First-principles data

formula  space group  functional  remark  result
Mg2ZnSi  Amm2, no. 38  MS-PBEl  -  calculated band gap 0.00 eV
MoRuGe2  P21  LDA (VWN)  doubtful: it includes the strain energy of another functional's geometry  energy of mixing from RuGe and MoGe in the P213 structure 15.96 meV/atom